With r2SCAN+rVV10, we obtain for Sb3AsTe3 (No. 166) a colour CIELAB (L*) of 88, a colour CIELAB (a*) of 1, a colour CIELAB (b*) of -2 and a colour CIELAB (C*) of 2.
Calculations on Ca4Ir8P7 (P21/m) with r²SCAN yield a colour CIELAB (L*) of 73, a colour CIELAB (a*) of -2, a colour CIELAB (b*) of 3 and a colour CIELAB (C*) of 3.
With r²SCAN, we obtain for CaMgZn2Al (No. 119) a colour CIELAB (L*) of 85, a colour CIELAB (a*) of -5, a colour CIELAB (b*) of 7 and a colour CIELAB (C*) of 8.
Calculations on Ca2ScRh5Si2 (P4/mbm) with r²SCAN yield a colour CIELAB (L*) of 74, a colour CIELAB (a*) of -1, a colour CIELAB (b*) of 9 and a colour CIELAB (C*) of 9.